DFT results

Se0.47Te0.26Ge0.15Sb0.12 glass; r2SCAN+rVV10 (remark: a learned potential made the glass); density: 4.92 g/cm³
non-crystalline Ti0.65Zr0.35; r²SCAN (remark: a learned potential made the glass); density: 5.386 g/cm³; mean coordination: 11.96; mean bond length: 2.995 Å; formation energy: 0.132 eV/atom